Simulation summary

Task: estimate the DFT-r2SCAN result for TlSrSCl (space group R3m) (on the lattice of KSrSCl).
Answer: mean nearest-neighbour distance 2.978 Å and ⟨d⟩ from the Tl site to its 6 NNs 3.289 Å